With r²SCAN+D3(BJ), we obtain for Hf2ZrS4Se2 (space group P-3m1) a lattice parameter a of 3.675 Å and a lattice constant c of 17.91 Å.
With GGA-PBEsol, we obtain for a (110)-cut slab of MgNi2Ga (about 8 Å thick) an electron work function of 4.28 eV.
With GGA-PBEsol, we obtain for a neutral Vac_As center (next to 3 Al and 1 In) in ordered In0.25Al0.75As (space group I2_12_12_1) (32-atom cell) (remark: doubtful) a net spin magnetization integrated over the cell of 0.333 Bohr magnetons and a largest local spin magnetic moment μ_spin of 0.041 Bohr magnetons.
Calculations on the (001) surface of Nb3Ru (space group Cmcm) (9.0 Å film) with r²SCAN yield a surface energy per unit area of 2.54 J/m^2.
Calculations on the (11-20) surface of RbGaSbH (space group P3m1) (10.9 Å film) with r²SCAN+D4 yield a computed bandgap energy of 1.71 eV.
Calculations on In3Ga5Se4S4 (space group Pm) with PBEsol+D3 yield a harmonic mean of the directional hole effective masses of 0.304 mₑ.
With HSE, we obtain for Ta substituting for Sc (next to 6 S) in Sc3GeS2 (space group P-3m1) (16.7% Ta) an average DOS within approximately ±0.4 eV of the Fermi level of 0.322 states/eV per atom.
Calculations on a neutral C vacancy (site 2 of 5) in TaNbC2 (space group P-1) (32-atom cell) with r²SCAN yield an average DOS within approximately ±0.4 eV of the Fermi level of 0.339 states/eV per atom.